| Formula | Theory | Remark | Result |
|---|---|---|---|
| single Ti adatom on monolayer WSe2 under 3% of biaxial tension | rev-vdW-DF2 | the same calculation in r2SCAN+rVV10 missed its lab check on barriers; a closer site of lower spin may have been missed | hopping diffusion barrier in the easiest direction 0.517 eV |
| lone Au adatom on 1.5% biaxially compressed Ta(110) | RPBE | not checked against measurements | hopping diffusion barrier in the easiest direction 0.342 eV |
| single adsorbed nickel atom on (0001)-oriented cobalt strained 3% in biaxial tension | r²SCAN+rVV10 | not checked against measurements | hopping diffusion barrier in the easiest direction 0.056 eV |
| Mg₁/h-BN monolayer (single adatom) | rev-vdW-DF2 | the same calculation in r2SCAN+rVV10 missed its lab check on barriers; a barrier under about 0.01 eV isn't resolved | hopping diffusion barrier in the easiest direction 0.000 eV |
| Mg/Cu(110) (single adatom) | r²SCAN+rVV10 | this method missed its lab check on barriers | hopping diffusion barrier in the easiest direction 0.126 eV; hopping diffusion barrier in the second easiest direction 0.863 eV |
| Re_1 on clean GaN(10-10) | r²SCAN+rVV10 | this method missed its lab check on barriers; a lower site may have been missed; the adatom is metastable, as it's lower once it enters or rearranges the surface; assumes that the spin changes freely along the path | hopping diffusion barrier in the easiest direction 0.665 eV; hopping diffusion barrier in the second easiest direction 1.895 eV |
| In/Ir(100) (single adatom) | r²SCAN+rVV10 | this method missed its lab check on barriers | hopping diffusion barrier in the easiest direction 0.579 eV |
| a single Pd adatom on Ru(0001), with a full layer of H in fcc hollows | rev-vdW-DF2 | the same calculation in r2SCAN+rVV10 missed its lab check on barriers | hopping diffusion barrier in the easiest direction 0.319 eV |
| Au/Rh(111) (single adatom) | RPBE | the same calculation in r2SCAN+rVV10 missed its lab check on barriers | hopping diffusion barrier in the easiest direction 0.109 eV |
| single adsorbed cobalt atom on (110)-oriented molybdenum strained 1.5% in biaxial tension | RPBE | not checked against measurements; functionals disagree on its spin | hopping diffusion barrier in the easiest direction 0.438 eV |
| isolated Nb adatom on TiN(111) with O adsorbed at full coverage on the would-be N sites of the next layer | rev-vdW-DF2 | the same calculation in r2SCAN+rVV10 missed its lab check on barriers; an idealized termination | hopping diffusion barrier in the easiest direction 1.609 eV |
| H/Zr(0001) (single adatom) | PBEsol | the same calculation in r2SCAN+rVV10 missed its lab check on barriers | hopping diffusion barrier in the easiest direction 0.309 eV |
| Ag₁ on bare wurtzite ZnO(10-10) | r²SCAN+rVV10 | this method missed its lab check on barriers; the program warned about an electronic state | hopping diffusion barrier in the easiest direction 0.060 eV |
| single Au adatom on a 3% biaxially stretched Au(111) surface | PBEsol | not checked against measurements | hopping diffusion barrier in the easiest direction 0.177 eV |
| one titanium atom adsorbed on a 1T-phase ZrS2 monolayer | PBEsol | the same calculation in r2SCAN+rVV10 missed its lab check on barriers; assumes that the spin changes freely along the path | hopping diffusion barrier in the easiest direction 1.217 eV |
| single zinc adatom on the bare NiSi(010) surface indexed in the Pnma setting with b as the smallest lattice parameter | r²SCAN+rVV10 | this method missed its lab check on barriers; probably depends on the cell's size; the thin slab distorts; the surface is metastable, as it has a lower form | hopping diffusion barrier in the easiest direction 0.312 eV; hopping diffusion barrier in the second easiest direction 1.072 eV |
| Ta_1 on clean InP(110) | rev-vdW-DF2 | the same calculation in r2SCAN+rVV10 missed its lab check on barriers; the adatom is metastable, as it's lower once it enters or rearranges the surface; it may sink or react before it hops; it lies within the top layers, so is no ordinary adatom | hopping diffusion barrier in the easiest direction 2.020 eV |
| Zn_1 on clean TaC(100) | r²SCAN+rVV10 | this method missed its lab check on barriers | hopping diffusion barrier in the easiest direction 0.018 eV |
| Ni_1 on clean GaAs(110) | rev-vdW-DF2 | the same calculation in r2SCAN+rVV10 missed its lab check on barriers; the adatom is metastable, as it's lower once it enters or rearranges the surface; it may sink or react before it hops | hopping diffusion barrier in the easiest direction 0.577 eV |
| single V adatom on θ-TaN(0001) where NH fills every position of the next N | rev-vdW-DF2 | the same calculation in r2SCAN+rVV10 missed its lab check on barriers; an idealized termination | hopping diffusion barrier in the easiest direction 1.731 eV |
| a single Si adatom on α-quartz SiO2(0001) with 9.7 geminal silanols per nm² | rev-vdW-DF2 | the same calculation in r2SCAN+rVV10 missed its lab check on barriers; the adatom is only metastable, as it can react with the surface | hopping diffusion barrier in the easiest direction 0.560 eV |
| Ni_1 on clean TiC(100) | r²SCAN+rVV10 | this method missed its lab check on barriers | hopping diffusion barrier in the easiest direction 0.156 eV |
| V/Pt(100) (single adatom) | RPBE | the same calculation in r2SCAN+rVV10 missed its lab check on barriers; functionals disagree on its spin | hopping diffusion barrier in the easiest direction 1.334 eV; barrier for exchange with a surface atom 0.069 eV |
| a single O adatom on monolayer MoSe2 | rev-vdW-DF2 | the same calculation in r2SCAN+rVV10 missed its lab check on barriers | hopping diffusion barrier in the easiest direction 1.795 eV |